formula & space group & system & method & result \\
\hline
Li2PdSn & F-43m & - & r2SCAN+rVV10 & energy of formation -0.58 eV/atom \\
Li4SrAl2N4 & P21/c & - & r²SCAN & shear modulus 85 GPa; Young's modulus 201 GPa \\
Sc6InHf2As3S9 & P-3m1 & - & r²SCAN & energy of formation -1.75 eV/atom \\
Zr4CuAl7 & P2/m & - & r²SCAN & shear modulus 103 GPa; Young's modulus 243 GPa \\
Sn2AsTe & R3m & (0001) slab & RPBE & adsorption energy of COOH by RPBE -0.12 eV \\
AgMg2GaSe4 & Pmn21 & - & derived from HSE06, and from the study of doping limits (r2SCAN, against HSE06's band edges) & span between the two doping limits 1.28 eV \\
Sc4MoSnB8Sb & P3m1 & - & r²SCAN & volume 12.4 Å³/atom \\
Tl8Ge5O14 & R-3c & - & HSE06 & net moment 0.00 μB/atom \\